First-principles data

| Crystal | System | Method | Remark | ⁷¹Ga quadrupole coupling constant (C_Q) [MHz] |
|---|---|---|---|---|
| low-density a-InGaZnO<sub>4</sub> (ρ = 4.75 g/cm³) | Ga atom (bonded to 4 O; to 5 O without the defect; 3.73 Å from the defect) at interstitial H (charge +1; as a hydroxyl; nearest metals Ga at 2.5 Å, In at 2.8 Å, In at 2.9 Å, In at 3.0 Å and In at 3.0 Å) | LAK on r2SCAN geometries | such values missed their lab check; a learned potential made the glass; includes a lasting rearrangement of the glass | -14.2 |